Formula & Symmetry & Case & Method & Lowest zone-centre optic mode frequency (negative when imaginary) [cm^-1] \\
\hline
In2GaAlAs4 & Cm, no. 8 & at the lattice parameters of In2GaAlSb4 & GGA-PBEsol & 55.40 \\
Pb4Ge3Sn & P3m1, no. 156 & - & r2SCAN meta-GGA & 14.58 \\
Ag2NaInBr4 & P2/m & - & r2SCAN meta-GGA & 25.52 \\
W2S3Te & Pm & - & rVV10 & 104.4 \\